{"compound": "Al8Fe5", "space_group": "I4/m, no. 87", "method": "DFT-r2SCAN", "density [g/cc]": 4.77, "energy relative to competing phases [meV atom⁻¹]": 72, "cohesive energy Ec [eV/atom]": 4.18, "density of states at the Fermi level [per eV per atom]": 0.35}
{"compound": "NiPSe", "space_group": "P213, no. 198", "method": "DFT-r2SCAN", "density [g/cc]": 6.06, "energy relative to competing phases [meV atom⁻¹]": 60, "cohesive energy Ec [eV/atom]": 3.84, "density of states at the Fermi level [per eV per atom]": 0.54}
{"compound": "Tl2TeO6", "space_group": "P42/mnm", "method": "DFT-PBEsol", "density [g/cc]": 8.64, "energy relative to competing phases [meV atom⁻¹]": 40, "density of states at the Fermi level [per eV per atom]": 0.07}
{"compound": "RuTm6Te2", "space_group": "P-62m, no. 189", "method": "DFT-r2SCAN", "density [g/cc]": 9.93, "energy relative to competing phases [meV atom⁻¹]": -1, "density of states at the Fermi level [per eV per atom]": 0.69}
{"compound": "LaVO3", "space_group": "Pnma", "method": "DFT-r2SCAN", "density [g/cc]": 6.56, "cohesive energy Ec [eV/atom]": 6.71}
{"compound": "Ta3AlN4", "space_group": "P63/mmc, no. 194", "method": "DFT-PBEsol", "density [g/cc]": 12.96, "energy relative to competing phases [meV atom⁻¹]": 126, "density of states at the Fermi level [per eV per atom]": 0.05}
{"compound": "VLa6O12", "space_group": "R-3, no. 148", "method": "DFT-r2SCAN", "density [g/cc]": 5.98, "energy relative to competing phases [meV atom⁻¹]": 125, "cohesive energy Ec [eV/atom]": 6.63, "density of states at the Fermi level [per eV per atom]": 0.63}
{"compound": "Ca3Ir4Ge13", "space_group": "Pm-3n", "method": "DFT-r2SCAN", "density [g/cc]": 8.24, "energy relative to competing phases [meV atom⁻¹]": 34, "cohesive energy Ec [eV/atom]": 4.68, "density of states at the Fermi level [per eV per atom]": 0.35}